Formula	Symmetry	Functional	Remark	Calculated largest gap near EF [eV]	Calculated energy separation between the highest filled and lowest empty states [eV]	Largest local magnetic moment (spin contribution) [μ_B]
Cr₃Mn₃O₈	C2/m	hybrid DFT (HSE06)	not the ground state	2.100	2.100	4.240